First-principles data

amorphous Y2O3 on amorphous SiO2, mean line of the regular Si atoms inside the amorphous SiO2 in a stack by PBEsol ΔSCF on HSE06 geometries (remark: one small model of the interface) => Si 2p BE vs. amorphous Y2O3 VBM (calibrated to one measured line) 101.83 eV
2×1-reconstructed Si(100) slab with both atoms of every dimer singly H-terminated, C atom (in C4F5; bonded to 2 C and F) of reacted hexafluorobutadiene (split into C4F5 (on Si) and F (on Si)), at a coverage of 0.85/nm² by r²SCAN ΔSCF on r²SCAN+rVV10 geometries (remark: its lab check passed, but had no case like this; other products may be lower) => C 1s BE (vs. E_vac of the adsorbate-free surface, one-point calibration to experiment) 292.08 eV